Computed values

With HSE06@PBE, we obtain for a (112̄0)-oriented film of GaP (gallium monophosphide) (t ≈ 8 Å, outermost P atoms replaced with Sb) a theoretical smallest direct gap of 1.974 eV. Measurements on bulk Bi2O3 (β, tetragonal, P-421c) find a band gap of 2.58 eV. With optB88-vdW, we obtain for the (001) surface of Bi2O3 [P-421c] (11.1 Å film) a theoretical smallest direct gap of 1.929 eV. Calculations on SiGeO₄(010) surface [Cmmm] (film thickness 12.4 Å) with LAK yield a theoretical smallest direct gap of 2.865 eV. Calculations on the (010) surface of InAlO3 [Cc] (9.2 Å film) with HSE06@PBE yield a theoretical smallest direct gap of 3.688 eV.